{"formula": "ordered Sc₀.₅Al₀.₅N", "sg": "Cm", "case": "iron at the aluminum position (Fe_Al), +1.5% biaxial strain in the (10-10) plane (cubic {211}), 1 in 9 substituted", "xc": "GGA-PBEsol", "remark": "doubtful", "energy of substitution [eV]": 3.39}